Calculated properties

Q: What does vdW-DF2 give for platinum zinc silicide (Pt₂ZnSi₂) [C2/m]?
A: The θ_D^el is 261.6 K.

Task: estimate the PET-OMAD-S (machine-learned potential) result for YZnGa [Imm2].
Answer: θ_D^el 361.8 K

Q: What does DFT-PBEsol give for Pd8InSn2 [C2/m] (on the lattice of Au8InSn2)?
A: The θ_D^el is 178.2 K.

Q: What does DFT (r2SCAN) give for Mg5Ag6Cd [Immm]?
A: The θ_D^el is 284.0 K.

Q: What does SOGGA give for lanthanum palladium arsenide (LaPdAs) [P-6m2]?
A: The θ_D^el is 281.5 K.

Task: estimate the DFT (r2SCAN) result for AlW₅ intermetallic [C2/m].
Answer: θ_D^el 370.8 K

Task: estimate the DFT-PBEsol result for Sr₂AsBr [R-3m].
Answer: θ_D^el 217.4 K

Q: What does PET-MAD-S 1.6 (machine-learned potential) give for LaSbS [P4/nmm]?
A: The θ_D^el is 279.7 K.

Q: What does DFT (r2SCAN) give for magnesium tungsten manganese boride (MgWMn₂B₄) [Pmmm] (keeping the MgCrMn₂B₄ lattice)?
A: The θ_D^el is 733.3 K.

Q: What does DFT-PBEsol give for SrPdCuZn intermetallic [R3m]?
A: The θ_D^el is 242.5 K.

Task: estimate the DFT (r2SCAN) result for Ba2IrO4 [I4/mmm].
Answer: θ_D^el 347.5 K

Q: What does PET-OMAD-S (machine-learned potential) give for indium aluminum nitride (InAl₄N₅) [Imm2]?
A: The θ_D^el is 695.3 K.

Task: estimate the DFT (r2SCAN) result for LaAgOSe [P4/nmm].
Answer: θ_D^el 277.8 K

Task: estimate the DFT-PBEsol result for YTaN2O [P4mm] (at 10 GPa).
Answer: θ_D^el 417.6 K

Task: estimate the DFT (r2SCAN) result for BaLuTe₂Br [P4/mmm].
Answer: θ_D^el 192.2 K

Q: What does DFT-PBEsol give for alpha-PbO2-type germanium dioxide?
A: The θ_D^el is 727.9 K.
When GeO2 (tetragonal, P42/mnm) is measured, the Debye temperature is 870 K.

Q: What does PET-OMat-S (machine-learned potential) give for Sc5Ga3N8 [Cmm2]?
A: The θ_D^el is 682.2 K.

Task: estimate the HISS result for NbB4 [Immm].
Answer: θ_D^el 1047 K

Task: estimate the HISS result for calcium nickel silicide (CaNiSi₂) [Cmcm].
Answer: θ_D^el 518.0 K

Q: What does DFT (r2SCAN) give for TaMoIrRh intermetallic [Pmmm] (keeping the WMoIrRh lattice)?
A: The θ_D^el is 406.2 K.

Q: What does hybrid DFT (HSE06) give for Ru₃PtAl₄ intermetallic [Pmmm]?
A: The θ_D^el is 514.4 K.

Task: estimate the PET-OMAD-S (machine-learned potential) result for Ga₈AsP₃Sb₄ [C2].
Answer: θ_D^el 301.4 K

Task: estimate the PET-MAD-S 1.6 (machine-learned potential) result for Al₅Ga₃P₄As₄ [Cm].
Answer: θ_D^el 402.6 K

Q: What does hybrid DFT (HSE06) give for HZO [Cmmm]?
A: The θ_D^el is 547.3 K.

Task: estimate the DFT-PBEsol result for Zr₂N₂O [I4/mmm].
Answer: θ_D^el 388.6 K

Q: What does DFT-PBEsol give for Ti₃In₅ intermetallic [Cmmm]?
A: The θ_D^el is 319.8 K.

Q: What does DFT (r2SCAN) give for Au₃Ag₆In₂ intermetallic [C2/m]?
A: The θ_D^el is 176.0 K.

Task: estimate the MACE-MPA-0 (machine-learned potential) result for chromium niobium nitride (CrNbN₂) [Cm].
Answer: θ_D^el 618.2 K

Task: estimate the DFT (r2SCAN) result for potassium aluminum hydride (K₂AlH₅) [P4/mmm].
Answer: θ_D^el 437.3 K

Task: estimate the DFT (r2SCAN) result for Ti₂MoAl intermetallic [P4/mmm].
Answer: θ_D^el 439.2 K

Task: estimate the DFT (r2SCAN) result for Hf₂ZrTaW₄Si₄ [Amm2].
Answer: θ_D^el 397.3 K

Q: What does DFT (r2SCAN) give for Ba₅Se₄Te [I4/m]?
A: The θ_D^el is 206.1 K.